Calculated properties

crystal, space group, system, theory, remark, result
phosphosilicate glass with one P to eight Si (modelled as Si32P4O74), -, "reaction P-O + HF → P-F + H-O of one molecule with one P-O bond, at one 1.59 Å bond picked for a low product, with the attacked P bonded to 4 O, and the leaving O to 2 P at an angle of 132° to the bond", PBE0-D3(BJ) on r2SCAN+rVV10 geometries, not checked against measurements; the glass is a bond-switching model, insertion energy of the intact molecule from the gas phase to a site beside the bond in the empty glass -0.63 eV
interstitial O at the asymmetric 48.9° grain boundary (1 -4 0)/(-10 -2 7) (Σ51) in bcc Mo, -, "site ranked 23 of 121 from the most stable by a learned potential, 0.81 solute atoms per nm²", r²SCAN, not checked against measurements, "ΔE_seg (reference: solute at its most stable site in bulk Mo, negative = favourable) -2.20 eV"
amorphous SiO2 with 4.1 OH per nm², -, "reaction [C5H9O2]* + HfCl4 → Cl* + [C5H9O2]HfCl3 at a full inhibitor layer of pivalic acid (bound by tBuCOOH + OH* → C5H9O2* + H2O; 2.8 per nm²), less one molecule per cell,, 1.45 nm² cell, gas at 10 Pa", transition-state theory on ωB97M-V//r2SCAN+rVV10, not checked against measurements; one patch of a glass that a learned potential made; the slab has a lower form; with estimated vibrations, "log10 of the net rate per site in s⁻¹ at 150 °C, for this reaction in the absence of competing ones -5.0; log10 of the net rate per site in s⁻¹ at 250 °C, for this reaction in the absence of competing ones -2.6; log10 of the net rate per site in s⁻¹ at 350 °C, for this reaction in the absence of competing ones -2.2"
amorphous InGaO_x (In/Ga = 1/1), -, "In atom (bonded to 6 O at 2.09 to 2.34 Å), defect-free, melt-quenched sample 3", r²SCAN, "such values missed their lab check, which had only other elements; a learned potential made the glass", ¹¹⁵In C_Q -199 MHz; electric-field-gradient (EFG) asymmetry η 0.76
amorphous InGaZnO4, -, "In atom (neighbours O at 2.06, 2.11, 2.12, 2.22 and 2.51 Å; nearest metal Ga at 2.94 Å; 5.33 Å from the defect) at an O vacancy (charge +1; the missing O was bonded to 1 In, 1 Ga and 2 Zn; nearest metals Ga at 1.9 Å, Zn at 2.0 Å, In at 2.5 Å, Zn at 2.6 Å and Zn at 3.3 Å)", LAK on r2SCAN geometries, a learned potential made the glass; it may ionize in a larger cell; this form is never the stable one in HSE06, s-projected atomic spin population (PAW sphere) 0.005 electrons; p component of the local spin magnetization in the PAW sphere 0.001 electrons; local d spin magnetization in the PAW sphere 0.000 electrons
HCOOH(a) → HCO(a) + OH(a) on the ruthenium (10-15) surface, -, -, r2SCAN+rVV10//rev-vdW-DF2, the same calculation in rev-vdW-DF2 missed its lab check, forward activation barrier from the adsorbed reactant 0.48 eV; ETS − E(gas-phase reactant) -1.12 eV
the gas-phase dissociative electron attachment e⁻ + GeH2(OMe) → GeH(OMe) + H⁻, -, -, CCSD(T)//ωB97X-D3(BJ), not checked against measurements, thermochemical threshold Eth(0 K) 1.03 eV
a free-standing (001) film of 6 cation layers cut from polar orthorhombic (Pca21) HfO2, -, "polar axis c, with 2 × (F⁻ added on the positive face and O replaced by F on the negative face) per 26 Å² cell, faces named by its polarization as cut", one-shot HSE06 on r2SCAN+rVV10 orbitals and geometries, "not checked against measurements; the film left that phase as it relaxed, and what it became depends on the search; the k-mesh can miss a band edge", surface ionization energy at the positive end of the polarization 8.32 eV; ionization potential (IP) of the negative polar face 8.32 eV; depth of the conduction band minimum below the vacuum level of the positive polar face 2.55 eV; electron affinity (negative polarization face) 2.55 eV; calculated band gap Eg (counting any surface states) 5.77 eV
otherwise hydrogen-terminated Si(001) 2x1 surface with rebonded SB-type steps, -, "reaction NH3(g) → NH2* + H* (dissociative adsorption) at two neighbouring rebonded atoms at a step's foot (bare Si and bare Si), in-plane supercell area 4.73 nm²", HSE06-D3(BJ)//r2SCAN+rVV10, r2SCAN+rVV10 missed its lab check on barriers, barrier height referenced to the adsorbed state 0.44 eV; saddle-point energy relative to the separated reactants -0.94 eV; activation energy of the reverse reaction 1.56 eV
"InCl3 adsorbed on the hydroxylated (0001) surface of α-Al2O3, with 15.3 bridging OH groups per nm²", -, "intact molecule, surface coverage 0.73 nm^-2", r2SCAN+rVV10, "not checked against measurements; counts from the monomer, though the vapour can be largely dimers", "adsorption energy, defined as E(adsorbate/surface) − E(surface) − E(free adsorbate) -2.54 eV"
clean Cu(111), -, "reaction BuCHCH2 → C6H11* + H* (by C-H scission; BuCHCH2 = 1-hexene), in-plane cell area 0.88 nm²", optB88-vdW//r2SCAN+rVV10, r2SCAN+rVV10 missed its lab check on barriers, surface reaction barrier starting from the adsorbed state 1.08 eV; ETS − E(separated reactants) 0.33 eV
TaN, P-6m2, "freestanding 1.78-nm-thick (10-10)-oriented thin film, 14 atomic layers thick, inequivalent surfaces, Ta termination on top", r²SCAN, -, "electronic density of states at the Fermi energy, N(EF) 0.259 states/(eV atom)"